DFT results

According to RPBE-D3//r2SCAN+rVV10, H$_2$S on bare C-type (bixbyite) Y$_2$O$_3$(111) (intact molecule, surface coverage 0.52 nm^-2) (remark: not checked against measurements; at best metastable, as a reacted form is lower in r2SCAN+rVV10) has an adsorption energy (negative if bound) of -0.39 eV.
According to r2SCAN+rVV10, TiBr4 adsorbed on bare Mo(110) (coverage 0.89 per nm², intact) (remark: this method missed its lab check; partly dissociated, with a bond stretched by over 18%; at best metastable, as a reacted form is lower in r2SCAN+rVV10) has an adsorption energy (negative if bound) of -4.80 eV.
At the optB88-vdW//rev-vdW-DF2 level, CH$_3$ on CHC/Rh(111) at a precoverage of 4.0 CHC/nm² (periodic surface cell of 1.01 square nanometres) (remark: the same calculation in rev-vdW-DF2 missed its lab check on clean surfaces; the surface itself rearranges; the layer rearranges into a lower form than its reference) shows an adsorption energy (negative if bound) of -1.96 eV and a change in adsorption energy from the clean surface (positive if weaker) of 0.03 eV.
At the ωB97M-V//r2SCAN+rVV10 level, CoCp2 adsorbed on hydroxylated monoclinic HfO2(-111), with 2.3 terminal OH, 2.3 bridging OH and 2.3 H2O per nm² (intact molecule, surface coverage 0.76 nm^-2) (remark: not checked against measurements) shows an adsorption energy (negative if bound) of -0.81 eV.
According to r2SCAN+rVV10, PMe3 adsorbed on hydroxylated α-Al2O3(0001), with 15.3 bridging OH per nm² (intact molecule, surface coverage 0.73 nm^-2) (remark: not checked against measurements) has an adsorption energy (negative if bound) of -0.63 eV.
At the RPBE-D3//r2SCAN+rVV10 level, HexSH adsorbed on bare α-MoO3(010) (intact molecule, surface coverage 0.77 nm^-2) (remark: not checked against measurements; the gap nearly closes, so it's sensitive to the cell and method) shows an adsorption energy (negative if bound) of -0.51 eV.
At the HSE06-D3//r2SCAN+rVV10 level, H$_2$S on low-cristobalite SiO$_2$(101) with OSiMe3 and OH densities of 2.4 and 2.4 per nm², respectively (intact molecule, surface coverage 0.61 nm^-2) (remark: not checked against measurements; one of several forms of this termination) shows an adsorption energy (negative if bound) of -0.52 eV.
At the r2SCAN+rVV10 level, phenol adsorbed on Si(100)-(2×1), with one Cl on each dimer atom (coverage 0.85 per nm², intact) (remark: not checked against measurements) shows an adsorption energy (negative if bound) of -0.35 eV.
According to ωB97M-V//r2SCAN+rVV10, F$_2$ on Cl-terminated Si$_{0.5}$Ge$_{0.5}$(100)-(2×1), with one Cl per dimer atom (intact molecule, surface coverage 0.82 nm^-2) (remark: not checked against measurements; one random arrangement of the alloy; at best metastable, as a reacted form is lower in r2SCAN+rVV10) has an adsorption energy (negative if bound) of -0.04 eV.
According to rev-vdW-DF2//r2SCAN+rVV10, SOCl2 adsorbed on β-Si3N4(0001) with 6.0 NH2 and 6.0 NH per nm² (coverage 0.67 per nm², intact) (remark: not checked against measurements) has an adsorption energy (negative if bound) of -0.73 eV.
According to r2SCAN+rVV10, tBuNH2 adsorbed on a free monolayer of MoS2 (intact molecule, surface coverage 0.72 nm^-2) (remark: not checked against measurements) has an adsorption energy (negative if bound) of -0.38 eV.
At the rev-vdW-DF2 level, SiI$_2$ on the Si-terminated C49-TiSi$_2$(021) surface (a < c < b) (remark: this method missed its lab check; an adsorbate has partly split; some starts fell apart, so it may be short-lived) shows an adsorption energy (negative if bound) of -2.36 eV and a formation energy (against HI(g), SiH4(g) and H2(g)) of -2.45 eV.
According to r2SCAN+rVV10//rev-vdW-DF2, AlF adsorbed on Al-terminated γ-TiAl(110) (remark: the same calculation in rev-vdW-DF2 missed its lab check; the slab's lower magnetic state isn't used) has an adsorption energy (negative if bound) of -2.62 eV and a formation energy (against Al(s), HF(g) and H2(g)) of -2.17 eV.
At the optB88-vdW//rev-vdW-DF2 level, Ti(N(CH3)2)2Cl2 adsorbed on N/Ti-terminated TiN(100) (remark: the same calculation in rev-vdW-DF2 missed its lab check) shows an adsorption energy (negative if bound) of -3.62 eV and a formation energy (against Ti(s), CH4(g), NH3(g), HCl(g) and H2(g)) of -3.88 eV.
According to rev-vdW-DF2, CH$_2$NH on the Si-terminated (110) surface of Mo$_5$Si$_3$ (remark: this method missed its lab check) has an adsorption energy (negative if bound) of -2.27 eV and a formation energy (against CH4(g), NH3(g) and H2(g)) of 0.14 eV.
At the optB88-vdW//rev-vdW-DF2 level, RhH(PF$_3$)$_4$(ads) on RhAl(110) with Al/Rh termination (remark: the same calculation in rev-vdW-DF2 missed its lab check) shows an adsorption energy (negative if bound) of -0.78 eV and a formation energy (against Rh(s), HF(g), PH3(g) and H2(g)) of -8.78 eV.
According to rev-vdW-DF2//r2SCAN+rVV10, HBr adsorbed on fluorinated rutile TiO2(110), with 5.2 terminal F and 5.2 bridging F per nm² (coverage 0.87 per nm², intact) (remark: not checked against measurements; depends on the slab's thickness; the surface is metastable, as it has a lower form) has an adsorption energy (negative if bound) of -0.17 eV.
According to r2SCAN+rVV10//rev-vdW-DF2, Si$_2$H$_6$(ad) on an Ir(111) slab preloaded with 3.1 acac ligands per nm² (1.61 nm² cell, acac: acetylacetonate) (remark: the same calculation in rev-vdW-DF2 missed its lab check on clean surfaces; it may split as it lands; the layer has a lower arrangement that the search missed; the search may have missed a lower arrangement of the layer) has an adsorption energy (negative if bound) of -0.35 eV.
According to HSE06-D3//r2SCAN+rVV10, H$_2$S adsorbed on OH-terminated amorphous InGaZnO$_4$ (6.9 OH nm⁻²) (intact molecule, surface coverage 0.86 nm^-2) (remark: not checked against measurements; one small patch, and a learned potential made the glass; the surface is metastable, as it has a lower form; at best metastable, as a reacted form is lower in r2SCAN+rVV10) has an adsorption energy (negative if bound) of -0.63 eV.
According to rev-vdW-DF2, BH2OH adsorbed on Ru(0001) (remark: this method missed its lab check) has an adsorption energy (negative if bound) of -2.12 eV and a formation energy (against BH3(g), H2O(g) and H2(g)) of -3.56 eV.
At the r2SCAN+rVV10//rev-vdW-DF2 level, BH$_2$F/W(110) (remark: the same calculation in rev-vdW-DF2 missed its lab check) shows an adsorption energy (negative if bound) of -2.53 eV and a formation energy (against BH3(g), HF(g) and H2(g)) of -3.96 eV.
At the RPBE-D3//r2SCAN+rVV10 level, NO on the AlN(0001) surface with 3/4 ML NH$_2$ and 1/4 ML NH$_3$ on the top Al atoms (intact molecule, surface coverage 1.00 nm^-2) (remark: not checked against measurements; the slab has an unscreened polarization field) shows an adsorption energy (negative if bound) of -0.23 eV.
At the r2SCAN+rVV10 level, pyridine adsorbed on bare β-Ga2O3(010) (intact molecule, surface coverage 0.73 nm^-2) (remark: the surface is metastable, as it has a lower form) shows an adsorption energy (negative if bound) of -2.17 eV.
At the r2SCAN+rVV10//rev-vdW-DF2 level, SiI3N(C(CH3)(NCH3))(CH3) adsorbed on Si-terminated IrSi(011) (axes b < a < c) (remark: the same calculation in rev-vdW-DF2 missed its lab check; a lower, chelated state may have been missed) shows an adsorption energy (negative if bound) of -1.76 eV and a formation energy (against CH4(g), NH3(g), SiH4(g), HI(g) and H2(g)) of 0.57 eV.